According to r²SCAN with spin–orbit coupling, p-type transport in In1 Se3 [P1, #1] (remark: The undoped crystal's own electrons and holes change the coefficient by 10 μV/K or more up to 10¹⁹ per cm³ at 900 K, and the second set's often at heavier doping and lower temperature too. Those values, of which some even have their sign reversed, hang on the gap, and on giving electrons and holes the same relaxation time. r2SCAN usually makes a gap too narrow. HSE06 gives these bands a gap of 1.37 eV) has a Seebeck coefficient at 900 K (doping 1e+18 per cm³) of -1 μV/K, a Seebeck coefficient at 900 K (doping 1e+19 per cm³) of 497 μV/K, a Seebeck coefficient at 900 K (doping 1e+20 per cm³) of 322 μV/K and a Seebeck coefficient at 900 K (doping 1e+21 per cm³) of 120 μV/K.

At the r²SCAN with spin–orbit coupling level, electrons in ZnSnAsP [I212121] (remark: The undoped crystal's own electrons and holes change the coefficient by 10 μV/K or more up to 10¹⁸ per cm³ at 900 K, and the second set's often at heavier doping and lower temperature too. Those values hang on the gap, and on giving electrons and holes the same relaxation time. r2SCAN usually makes a gap too narrow. HSE06 gives these bands a gap of 1.13 eV) shows a Seebeck coefficient at 900 K (doping 1e+18 per cm³) of -359 μV/K, a Seebeck coefficient at 900 K (doping 1e+19 per cm³) of -230 μV/K and a Seebeck coefficient at 900 K (doping 1e+20 per cm³) of -186 μV/K.

According to HSE06 with spin–orbit coupling, electrons in Ag5SbS4 [Cmc21] has a Seebeck coefficient at 900 K (doping 1e+18 per cm³) of -533 μV/K, a Seebeck coefficient at 900 K (doping 1e+19 per cm³) of -340 μV/K, a Seebeck coefficient at 900 K (doping 1e+20 per cm³) of -177 μV/K and a Seebeck coefficient at 900 K (doping 1e+21 per cm³) of -74 μV/K.

At the HSE06 with spin–orbit coupling level, p-type transport in N1 Nb1 O2 Sr1 [Ima2, #46] shows a Seebeck coefficient at 900 K (doping 1e+18 per cm³) of 777 μV/K, a Seebeck coefficient at 900 K (doping 1e+19 per cm³) of 578 μV/K, a Seebeck coefficient at 900 K (doping 1e+20 per cm³) of 380 μV/K and a Seebeck coefficient at 900 K (doping 1e+21 per cm³) of 182 μV/K.

According to r²SCAN with spin–orbit coupling, p-type transport in benitoite-type BaZrSi₃O₉ has a Seebeck coefficient at 900 K (doping 1e+18 per cm³) of 797 μV/K, a Seebeck coefficient at 900 K (doping 1e+19 per cm³) of 598 μV/K, a Seebeck coefficient at 900 K (doping 1e+20 per cm³) of 400 μV/K and a Seebeck coefficient at 900 K (doping 1e+21 per cm³) of 201 μV/K.

According to HSE06 with spin–orbit coupling, p-type transport in Ag2 Ge1 S4 Sn1 [Pmn2₁, #31] has a Seebeck coefficient at 900 K (doping 1e+18 per cm³) of 701 μV/K, a Seebeck coefficient at 900 K (doping 1e+19 per cm³) of 503 μV/K, a Seebeck coefficient at 900 K (doping 1e+20 per cm³) of 305 μV/K and a Seebeck coefficient at 900 K (doping 1e+21 per cm³) of 114 μV/K.

At the HSE06 with spin–orbit coupling level, conduction electrons in Al1 Ga1 P2 S8 [P222, #16] shows a Seebeck coefficient at 900 K (doping 1e+18 per cm³) of -792 μV/K, a Seebeck coefficient at 900 K (doping 1e+19 per cm³) of -593 μV/K, a Seebeck coefficient at 900 K (doping 1e+20 per cm³) of -395 μV/K and a Seebeck coefficient at 900 K (doping 1e+21 per cm³) of -200 μV/K.

At the HSE06 with spin–orbit coupling level, p-type transport in Cs2 O12 Sr1 V4 [P4/mmm, #123] shows a Seebeck coefficient at 900 K (doping 1e+18 per cm³) of 794 μV/K, a Seebeck coefficient at 900 K (doping 1e+19 per cm³) of 596 μV/K, a Seebeck coefficient at 900 K (doping 1e+20 per cm³) of 398 μV/K and a Seebeck coefficient at 900 K (doping 1e+21 per cm³) of 209 μV/K.

According to HSE06 with spin–orbit coupling, conduction electrons in Ca1 Li2 O7 Ta2 [Cmcm, #63] has a Seebeck coefficient at 900 K (doping 1e+18 per cm³) of -639 μV/K, a Seebeck coefficient at 900 K (doping 1e+19 per cm³) of -441 μV/K, a Seebeck coefficient at 900 K (doping 1e+20 per cm³) of -245 μV/K and a Seebeck coefficient at 900 K (doping 1e+21 per cm³) of -70 μV/K.

At the HSE06 with spin–orbit coupling level, electrons in Al2CS [I-42d] shows a Seebeck coefficient at 900 K (doping 1e+18 per cm³) of -519 μV/K, a Seebeck coefficient at 900 K (doping 1e+19 per cm³) of -325 μV/K and a Seebeck coefficient at 900 K (doping 1e+20 per cm³) of -164 μV/K.

At the r²SCAN with spin–orbit coupling level, conduction electrons in Ag2 In2 S5 Zn1 [Cm, #8] (remark: The undoped crystal's own electrons and holes change the coefficient by 10 μV/K or more up to 10¹⁸ per cm³ at 900 K, and the second set's often at heavier doping and lower temperature too. Those values hang on the gap, and on giving electrons and holes the same relaxation time. r2SCAN usually makes a gap too narrow. HSE06 gives these bands a gap of 1.25 eV) shows a Seebeck coefficient at 900 K (doping 1e+18 per cm³) of -296 μV/K, a Seebeck coefficient at 900 K (doping 1e+19 per cm³) of -215 μV/K and a Seebeck coefficient at 900 K (doping 1e+20 per cm³) of -81 μV/K.

At the r²SCAN with spin–orbit coupling level, p-type transport in Ca1 Ge2 [P6₃mc, #186] (remark: The undoped crystal's own electrons and holes change the coefficient by 10 μV/K or more up to 10²⁰ per cm³ at 300 K, up to 10²⁰ at 600 K and up to 10²⁰ at 900 K, and the second set's often at heavier doping and lower temperature too. Those values, of which some even have their sign reversed, hang on the overlap, and on giving electrons and holes the same relaxation time. r2SCAN can close a real gap. HSE06 gives these bands no gap) shows a Seebeck coefficient at 900 K (doping 1e+18 per cm³) of -78 μV/K, a Seebeck coefficient at 900 K (doping 1e+19 per cm³) of -77 μV/K, a Seebeck coefficient at 900 K (doping 1e+20 per cm³) of -66 μV/K and a Seebeck coefficient at 900 K (doping 1e+21 per cm³) of 29 μV/K.

At the r²SCAN with spin–orbit coupling level, p-type transport in In2 P2 Sr1 [P6₃/mmc, #194] (remark: The undoped crystal's own electrons and holes change the coefficient by 10 μV/K or more up to 10¹⁸ per cm³ at 900 K, and the second set's often at heavier doping and lower temperature too. Those values hang on the gap, and on giving electrons and holes the same relaxation time. r2SCAN usually makes a gap too narrow. HSE06 gives these bands a gap of 1.03 eV) shows a Seebeck coefficient at 900 K (doping 1e+18 per cm³) of 453 μV/K, a Seebeck coefficient at 900 K (doping 1e+19 per cm³) of 286 μV/K and a Seebeck coefficient at 900 K (doping 1e+20 per cm³) of 117 μV/K.

According to r²SCAN with spin–orbit coupling, conduction electrons in B1 Ba2 F1 N2 [Pnma, #62] has a Seebeck coefficient at 900 K (doping 1e+18 per cm³) of -719 μV/K, a Seebeck coefficient at 900 K (doping 1e+19 per cm³) of -521 μV/K, a Seebeck coefficient at 900 K (doping 1e+20 per cm³) of -326 μV/K and a Seebeck coefficient at 900 K (doping 1e+21 per cm³) of -145 μV/K.

According to r²SCAN with spin–orbit coupling, p-type transport in C3 N6 Sm2 [C2/m, #12] has a Seebeck coefficient at 900 K (doping 1e+18 per cm³) of 776 μV/K, a Seebeck coefficient at 900 K (doping 1e+19 per cm³) of 578 μV/K, a Seebeck coefficient at 900 K (doping 1e+20 per cm³) of 380 μV/K and a Seebeck coefficient at 900 K (doping 1e+21 per cm³) of 188 μV/K.

At the HSE06 with spin–orbit coupling level, p-type transport in K1 S2 Sc1 [R-3m, #166] shows a Seebeck coefficient at 900 K (doping 1e+18 per cm³) of 687 μV/K, a Seebeck coefficient at 900 K (doping 1e+19 per cm³) of 489 μV/K, a Seebeck coefficient at 900 K (doping 1e+20 per cm³) of 294 μV/K and a Seebeck coefficient at 900 K (doping 1e+21 per cm³) of 115 μV/K.